Compound & Symmetry & System & Theory & Remark & Result \\
\hline
Fe$_{5}$B$_{2}$Si & I4/mcm & Al substituting for B (Al$_{\mathrm{B}}$), 1 of 8 replaced & DFT-r2SCAN & - & lattice constant a 5.649 Å; lattice constant c 10.20 Å; mean distance from the doped site to its 9 nearest neighbours 2.324 Å; change in volume per atom 3.227 % \\
K$_{4}$InBrCl$_{4}$ & Cm & - & SCAN+rVV10 & doubtful & mean electron effective mass 0.67 electron masses \\
Na$_{2}$Li$_{2}$ZrS$_{2}$O$_{2}$ & C2/m & - & DFT-r2SCAN & - & mean electron effective mass 1.65 electron masses \\
Au5Ag2Zn5 & C2/m & Cd substituting for Au (next to 4 Ag, 2 Au and 6 Zn), 1 in 15 & PET-OMat-S (machine-learned potential) & - & substitution energy 0.5 eV \\
NbV$_{3}$O$_{8}$ & C2/m & - & DFT-r2SCAN & - & net magnetic moment 0.3 μB per atom \\
MgGaAs & C2 & - & DFT-PBEsol & - & volume 22 Å³ per atom \\
RuCo3Cu2 & Amm2 & neutral Co vacancy (next to 4 Co, 4 Cu and 4 Ru), 36-atom cell & DFT-PBEsol & - & density of states within about 0.4 eV of the Fermi level 1.082 states/eV per atom; spin polarisation near the Fermi level -24.66 %; net spin moment of the cell 24.29 μB; largest spin moment on one atom 1.593 μB \\
Ba$_{2}$MgAg$_{7}$ & P-4m2 & Ca substituting for Mg (Ca$_{\mathrm{Mg}}$), 1 of 4 replaced & DFT (LDA) & doubtful: it includes the strain energy of another functional's geometry & substitution energy -0.2 eV \\
Ti$_{6}$GaN & R-3 & (11-20) slab, 7.7 Å thick film & DFT-HSE06 & - & calculated band gap 0.0 eV \\
GaSn$_{7}$Si$_{6}$Ge$_{10}$ & P1 & large pair separation & DFT-PBEsol & doubtful & density of states within about 0.4 eV of the Fermi level 0.125 states/eV per atom \\
Cs$_{2}$I$_{6}$Th & Fm$\bar{3}$m, no. 225 & - & DFT-r2SCAN & - & calculated band gap 3.5 eV \\
Pb4Sn2S2TeSe3 & Amm2 & - & DFT-PBEsol & doubtful: the cell and its end members may not have kept one structure & energy of mixing from Pb2SnSSe2 and Pb2SnSTe2 in the I4/mmm structure 12.14 meV/atom \\
B2 WMo & - & Ta substituting for W (Ta$_{\mathrm{W}}$), 1 of 16 replaced & TM & doubtful: it includes the strain energy of another functional's geometry & substitution energy -0.7 eV \\
TaWO$_{4}$ & Pmn2$_{1}$ & (100) slab, 4.1 Å thick film & DFT (LDA) & doubtful: it includes the strain energy of another functional's geometry & surface energy 2.1 J/m² \\
Ba$_{6}$PtS$_{5}$ & C2/m & Cl substituting for S (Cl$_{\mathrm{S}}$) (site 3 of 3), 1 of 15 replaced & rMS-RPBEl & - & net spin moment of the cell 0.999 μB; largest spin moment on one atom 0.010 μB \\
Fe$_{3}$CoPd$_{2}$Ni$_{6}$ & Pm & Ga substituting for Fe (Ga$_{\mathrm{Fe}}$) (next to 9 Ni and 3 Pd), 1 of 6 replaced & DFT-r2SCAN & - & density of states within about 0.4 eV of the Fermi level 0.559 states/eV per atom; spin polarisation near the Fermi level -48.11 %; net spin moment of the cell 28.48 μB; largest spin moment on one atom 3.284 μB \\
MgRh2Al & P4/mmm & (110) surface, 4.2 Å film & DFT-r2SCAN & - & work function 4.4 eV \\
Nb$_{2}$S & C2/m & (100) slab, 20.4 Å thick film & DFT-r2SCAN & - & work function 3.9 eV \\
Zr$_{3}$Ti$_{3}$SiAs$_{2}$ & P-62m & (10-10) slab, 6.0 Å thick film & DFT (LDA) & - & density of states within about 0.2 eV of the Fermi level 1.247 states/eV per atom \\
BaCaZn$_{2}$Sn$_{2}$ & P-3m1 & (11-20) slab, 7.0 Å thick film & DFT-HSE06 & - & ionization potential 3.8 eV \\
HfTiNbSn & - & (110)-oriented slab, thickness ≈ 12 Å, Al substituted for the outermost Sn & DFT-r2SCAN & - & work function 4.4 eV \\
scheelite-type LiBiF$_{4}$ & - & (101) slab, 9.6 Å thick film & HSE03 & - & ionization potential 7.7 eV \\
Ag$_{5}$Cu$_{4}$ & P31m & - & r2SCAN+D3(BJ) & - & volume 15 Å³ per atom \\
Hf$_{3}$Zn$_{2}$In & - & (101)-oriented slab, ~12 Å slab cut parallel to {301} of the tetragonal parent structure, with Ag occupying the outermost Zn sites & DFT-PBEsol & - & work function 4.0 eV \\
In$_{4}$TeS$_{3}$ & Pm & - & WC & doubtful: it includes the strain energy of another functional's geometry & energy of mixing from InS and InTe in the Pnnm structure 33.84 meV/atom \\
Mo2N3 & Cm & neutral C interstitial, 30-atom cell & DFT-r2SCAN & - & calculated gap between filled and empty levels 0.000 eV \\
CrCdO$_{6}$I & P312 & - & PBEsol+DMFT & not the ground state & calculated band gap 2.0 eV \\
Ga$_{4}$AsSb$_{3}$ & P-4m2 & neutral missing Sb atom (v$_{\mathrm{Sb}}$) (site 1 of 2), vs. pure elements, 32 atoms/cell & BEEF-vdW & doubtful: it includes the strain energy of another functional's geometry & formation energy 2.1 eV \\
K$_{2}$AgAuSeS & Cm & - & DFT-r2SCAN & - & mean electron effective mass 0.27 electron masses \\
InBSb$_{2}$ & P3m1 & (11-20) slab, 4.0 Å thick film & DFT-r2SCAN & - & ionization potential 5.1 eV \\
RbGeF$_{2}$Cl & P2$_{1}$/m & (010) slab, 15.0 Å thick film & vdW-DF-C09 & - & ionization potential 5.8 eV \\
Tl$_{2}$MnCl$_{2}$Br$_{4}$ & I4/mmm & neutral native Cl interstitial (Cl$_{\mathrm{i}}$), 36-atom supercell & r2SCAN+rVV10 & doubtful & net spin moment of the cell 13 μB \\